- orthorhombic CrBr2F2 (space group Cmmm, orthorhombic): r2SCAN+U+rVV10 hole effective mass along the c axis 0.037 m₀, hole effective mass along a 12 m₀, effective mass of holes in the b direction 14 m₀
- C12H13NO8 (space group P-1): r2SCAN+rVV10 calculated lowest direct bandgap 3.32 eV
- Sm3Re2O9 (space group P-1): r2SCAN shifted to the HSE06 gap (remark: 4f levels left out) calculated absorption threshold measured from the band-gap energy 0.20 eV, threshold energy for direct absorption of 10 per micrometer 1.68 eV, absorption coefficient at 589 nm from direct transitions 5.7 per μm, theoretical maximum power conversion efficiency of a 0.5 μm thick solar cell from direct absorption 25.0 %
- triclinic Gd2Zn(SO4)2(TeO3)2 (space group P-1, triclinic): DFT-r2SCAN average Bader charge of Gd 2.29 e, average Bader charge of Zn 1.42 e, average Bader charge of Te 2.41 e, average Bader charge of S 4.09 e, average Bader charge of O -1.36 e
- orthorhombic HfNiRhPt (space group Pmmm, orthorhombic): DFT-r2SCAN magnetization 0.13 T, spin polarization at E_F -64 %
- trigonal Ca2Pd12Si7 (space group P-3, trigonal): DFT-r2SCAN shortest Pd–Si bond length 2.43 angstrom, shortest Ca–Si bond length 3.08 angstrom
- Ba2Pt6ZnP (space group R-3m): DFT-r2SCAN absorption cross section per particle volume (C_abs/V) for a small sphere immersed in water, 400 to 700 nm 14 μm²/μm³, absorption cross section per particle volume (C_abs/V) for a small sphere immersed in water, 700 to 1350 nm 5.7 μm²/μm³
- cubic CuNiCr4Se8 (space group F-43m, cubic): DFT-r2SCAN fractional change in magnetic moment per fractional change in volume 0.66, incompressibility K 78.9 GPa
- cubic HfRhZnAl (space group F-43m, cubic): DFT-r2SCAN average Bader charge of Hf 1.52 e, average Bader charge of Rh -2.27 e, average Bader charge of Zn -0.51 e, average Bader charge of Al 1.27 e
- trigonal Ce2N2H (space group P-3m1, trigonal): DFT-r2SCAN V/N 15.5 Å3/atom
- orthorhombic C5H6N2O2 (space group Ibam, orthorhombic): r2SCAN+rVV10 effective mass of holes in the b direction 5.7 m₀, hole effective mass along the c axis 9.2 m₀, hole effective mass along a 15 m₀
- hexagonal LaZnGa4 (space group P6/mmm, hexagonal): DFT-r2SCAN spectral reflectance R(λ) at 450 nm 64 %, spectral reflectance R(λ) at 550 nm 69 %, spectral reflectance R(λ) at 633 nm 71 %, spectral reflectance R(λ) at 650 nm 71 %